Simulation summary

| formula | space group | case | theory | result |
|---|---|---|---|---|
| AuCuO4F2 | C2 | sheet, 2 layers | HSE06 | calculated minimum direct band gap 2.047 eV |
| δ-MoN | P6_3mc | W on the Mo site (W_Mo) (site 2 of 2), 1 in 16 | PBEsol | N(E) within ~0.4 eV of EF 0.402 states/eV per atom |